crystal, system, theory, remark, forward barrier height [eV], energy of the final state relative to the initial state [eV]
SiO2 on Si(001) (model 3), "Si dangling bond (backed by three Si, a centre of the Pb family) near the interface, 0.9 Å into the Si from interface 1, total charge 0, reaction: Si-H + H2O → Si-OH + H2", r²SCAN+rVV10, one path at one site in one model; the reactants have a lower arrangement; not checked against measurements, 1.27, -0.51